Calculated properties

Crystal, Case, Theory, Remark, seg. energy w.r.t. mid-film (negative means favorable) [eV per La]
a free-standing (111) film of 6 cation layers cut from polar orthorhombic (Pca21) Hf0.5Zr0.5O2, "polar axis c, Hf and Zr in alternate planes, with 1 × (OH⁻ added on the positive face and H⁺ added on the negative face), doped with 1 La for Hf and 1 interstitial H per 45 Å² cell, dopants in the outermost cation layer at the polarization's positive face", PBEsol on r2SCAN+rVV10 geometries, the same calculation in r2SCAN+rVV10 missed its lab check, -2.439
freestanding (111)-oriented monoclinic ZrO2 (P21/c) thin film with a thickness of 6 cation layers, "without passivation, 1 La at Zr sites and 1 H interstitials per 49 Å² cell, dopants in the outermost cation layer", PBEsol on r2SCAN+rVV10 geometries, the same calculation in r2SCAN+rVV10 missed its lab check, -2.343